DFT results

When orthorhombic PuIn<sub>2</sub> (space group Cmmm) (+0.75% biaxial strain in the (100) plane) is calculated with GGA-PBEsol (remark: not the ground state), the d<sub>max</sub> from Pu to its first coordination shell is 3.355 Å and the out-of-plane strain normal to (100) is -0.587 %.